Task: estimate the DFT-LDA result for SnBi2As in C2/m.
Answer: calculated band gap E_g 0.00 eV

Q: What does HSE06@PBE give for a sheet of Sn3Se2S4 in P-1 (1 layer)?
A: The calculated band gap E_g is 2.05 eV.

Q: What does SOGGA give for a (11-20) slab of RuIrNi2Al4 in R-3m (10.4 Å thin film)?
A: The calculated band gap E_g is 0.00 eV.

Task: estimate the hybrid DFT (HSE06) result for a (101) slab of Ca3La4 in I4/mmm (7.4 Å thin film).
Answer: calculated band gap E_g 0.00 eV

Task: estimate the r2SCAN+D3(BJ)+SOC result for BaHg2 in Imma.
Answer: calculated band gap E_g 0.00 eV

Task: estimate the hybrid DFT (HSE06) result for a (100) slab of TiNi2Al5 in I4/mmm (7.8 Å thin film).
Answer: calculated band gap E_g 0.00 eV

Q: What does hybrid DFT (HSE06) give for a (101) slab of Zr2Ni2Sb in P4/mbm (9.6 Å thin film)?
A: The calculated band gap E_g is 0.00 eV.

Task: estimate the hybrid DFT (HSE06) result for a (101) slab of CaY2As2 in P4/mbm (10.5 Å thin film) (remark: doubtful: the gap is so narrow that the bands may be crossed or inverted).
Answer: calculated band gap E_g 0.14 eV